ordered YTa<sub>0.5</sub>Nb<sub>0.5</sub>O<sub>4</sub> in P1 was studied in MACE-MPA-0 (machine-learned potential), where its volume equals 12.4 A^3/atom.

the BaHfN<sub>2</sub>(11-20) surface in R3m (t<sub>film</sub> = 7.3 Å) was studied in PBE, where its VBM depth below vacuum equals 2.93 eV.

Within WC, MgZr in R-3m is found to have a density of electronic states g(E) within roughly 0.2 eV on either side of the Fermi level of 0.607 states/eV per atom and an average Fermi velocity of 4.254 10⁵ m/s.

The (010) surface of TaNbO5 in Cm (3.8 Å film) was studied in PBEsol, where its VBM depth below vacuum equals 6.76 eV.

Co<sub>2</sub>IrNi in P3m1 was studied in PBEsol, where its density of electronic states g(E) within roughly 0.4 eV on either side of the Fermi level equals 1.189 states/eV per atom, its DOS spin polarization near E<sub>F</sub> equals -33.37 % and its largest on-site spin moment equals 1.843 μ_B.

A neutral vacant selenium site (Va<sub>Se</sub>) in S<sub>2</sub>Se<sub>2</sub>TaW in P-6m2 (supercell size: 24 atoms) was studied in PBE+D3(BJ) (remark: doubtful), where its density of electronic states g(E) within roughly 0.4 eV on either side of the Fermi level equals 0.330 states/eV per atom.

Within MS2, a 2D form of ordered CrI<sub>1.5</sub>Br<sub>1.5</sub> is found to have a harmonic mean of the directional hole effective masses of 1.012 m0 and a largest on-site spin moment of 2.770 μ_B.

A nitrogen-on-phosphorus substitution (N<sub>P</sub>) in zinc blende AlP (site fraction 1/16) was studied in PET-OMat-S (machine-learned potential), where its ΔE<sub>sub</sub> equals -0.32 eV.